Simulation summary

- monoclinic Zr2Hf3SSe9 (Cm, monoclinic), two-dimensional structure, 2L: optB88-vdW ionization potential (IP) 5.92 eV
- monoclinic GaInTe3(010) surface (P21/c, monoclinic), 8.1 Å slab: MS1 ionization potential (IP) 5.48 eV
- AgIn2Te3I (Cm), (010) surface, 4.4 Å film: AM05 ionization potential (IP) 4.76 eV
- orthorhombic LiCs2Sb(010) surface (Cmcm, orthorhombic), 13.1 Å slab: HISS ionization potential (IP) 2.73 eV
- monoclinic AlGa2NAs2(010) surface (Cm, monoclinic), 7.5 Å slab: mBEEF ionization potential (IP) 5.60 eV
- monoclinic Ta2Ba2O7(110) surface (C2/m, monoclinic), 6.2 Å slab: GGA-PBEsol ionization potential (IP) 6.05 eV
- rhombohedral VTe2H (R3m, rhombohedral), two-dimensional structure, 3L: r2SCAN+D3(BJ) ionization potential (IP) 5.06 eV
- orthorhombic ZnSiO3(010) surface (Pnc2, orthorhombic), 7.2 Å slab: optB88-vdW ionization potential (IP) 6.62 eV
- monoclinic VCoO4(100) surface (C2/m, monoclinic), 11.0 Å slab: BEEF-vdW ionization potential (IP) 7.97 eV
- ZrTi2Sn2Se10, sheet: HSE06 hybrid DFT ionization potential (IP) 6.21 eV
- orthorhombic ZrPbF6(110) surface (Cmme, orthorhombic), 9.3 Å slab: GGA-PBEsol ionization potential (IP) 8.49 eV
- monoclinic Tl2MgCl4(010) surface (C2/m, monoclinic), 9.5 Å slab: MS0 ionization potential (IP) 6.78 eV
- ZrTiI4, sheet: HLE16 ionization potential (IP) 5.54 eV
- orthorhombic Ca2GeS4(001) surface (Fddd, orthorhombic), 11.3 Å slab: r2SCAN meta-GGA ionization potential (IP) 6.35 eV
- SbSeCl (P63mc), sheet, 1 layer: rVV10 (remark: doubtful) ionization potential (IP) 6.90 eV
- Cd4HgS3Se2 (R3m), (010) surface, 4.2 Å film: GGA-PBEsol ionization potential (IP) 5.76 eV